Calculated properties

At the r2SCAN+rVV10 level, Cs6Ta5NbBrF35 (space group P1) shows a Young's modulus E of 15 GPa.